According to r2SCAN+rVV10//rev-vdW-DF2, H(ads) on Rh(211) precovered with acac (C5H7O2) at 1.7 ligands/nm² (1.78 nm² cell, acac: acetylacetonate) (remark: the same calculation in rev-vdW-DF2 missed its lab check on clean surfaces; the slab's lower magnetic state isn't used) has a formation energy relative to H₂(g) of -0.69 eV. According to LAK on r2SCAN geometries, an O atom (bonded to 1 In and 3 Zn; 2.74 Å from the defect) at an O vacancy holding one H (charge -1; as H on metal; the missing O was bonded to 1 In and 3 Zn; nearest metals In at 1.7 Å, Zn at 1.9 Å, Zn at 2.0 Å, Zn at 2.2 Å and Zn at 3.1 Å) in a-InZnO (In:Zn = 1:3) (remark: such values missed their lab check; a learned potential made the glass; it may ionize in a larger cell; metals trap two of the electrons, and in HSE06 such forms are almost never as stable as charge +1) has a ¹⁷O QCC (C_Q) of -3.81 MHz. At the RPBE//rev-vdW-DF2 level, SiH₂Cl₂* → SiH₂Cl* + Cl* on Co/Si-terminated CoSi(100) with 3.2 Me-amd per nm² (1.56 nm² cell, Me-amd: N,N'-dimethylacetamidinate) (remark: not checked against measurements; it may split as it lands; the layer rearranges into a lower form than its reference; the layer has a lower arrangement that the search missed) shows an energy of reaction with all species adsorbed separately of 0.41 eV. At the r2SCAN+rVV10 level, a cluster of 2 Zn atoms on Si(111) with each top Si atom bonded to one CH₃ (most stable isomer lying flat on the surface) shows a shortest Zn-Zn distance in the cluster of 2.94 Å, a shortest distance to a surface H atom of 3.02 Å, a total Bader charge of the cluster of 0.04 e, a sum of the Hirshfeld spin moments of the cluster atoms of 0.0 μ_B and an E_adh, frozen free-cluster reference (positive = bound) of 0.25 eV.